Within rev-vdW-DF2, arsenic pentafluoride (P63/mmc) is found to have an average sound velocity v_m of 1.28 km/s, a maximum sound velocity over all directions of 2.64 km/s, a speed of the slowest acoustic mode in its slowest direction of 0.80 km/s, an acoustic impedance Z (polycrystal) of 6.9 MRayl and an amorphous limit of the lattice thermal conductivity at 300 K from the Cahill model of 0.41 W/(m·K).

Zr3C2Te (P63/mmc) was studied in r²SCAN (remark: metallic, and in good metals electrons carry most of the heat), where its average sound velocity v_m equals 4.35 km/s, its maximum sound velocity over all directions equals 6.67 km/s, its speed of the slowest acoustic mode in its slowest direction equals 3.76 km/s, its acoustic impedance Z (polycrystal) equals 47.3 MRayl and its amorphous limit of the lattice thermal conductivity at 300 K from the Cahill model equals 1.06 W/(m·K).

MgCs2S3 (P-1) was studied in r²SCAN+rVV10, where its average sound velocity v_m equals 1.67 km/s, its maximum sound velocity over all directions equals 3.75 km/s, its speed of the slowest acoustic mode in its slowest direction equals 0.94 km/s, its acoustic impedance Z (polycrystal) equals 9.9 MRayl and its amorphous limit of the lattice thermal conductivity at 300 K from the Cahill model equals 0.33 W/(m·K).

CsSeS (P-1) was studied in r²SCAN+rVV10, where its average sound velocity v_m equals 1.22 km/s, its maximum sound velocity over all directions equals 2.71 km/s, its speed of the slowest acoustic mode in its slowest direction equals 0.72 km/s, its acoustic impedance Z (polycrystal) equals 8.9 MRayl and its amorphous limit of the lattice thermal conductivity at 300 K from the Cahill model equals 0.23 W/(m·K).